Simulation summary

r2SCAN+D3(BJ) run on Cu5ZnP2BiAs (space group Amm2, orthorhombic) finished: near-Fermi-level density of states (DOS, window half-width ≈ 0.2 eV) = 0.390 states/eV per atom
PET-MAD-S 1.6 (machine-learned potential) run on TiHfCN (space group P4/mmm, tetragonal), biaxial ε∥ = -1%, (001) plane finished: E(ε) − E(0) = 4.352 meV per atom, avg. in-plane stress (+ = tension) = -6.513 GPa